According to r²SCAN+rVV10, Cs4CrSnBr12 in R-3m has a total magnetic moment per atom of 0.15 μB/atom.